crystal, system, method, remark, electron affinity [eV]
tin monotelluride, two-dimensional crystal, DFT (PBEsol), -, 3.45
In4TeS3, "two-dimensional crystal, +1% in-plane biaxial strain", HSEsol, doubtful, 3.70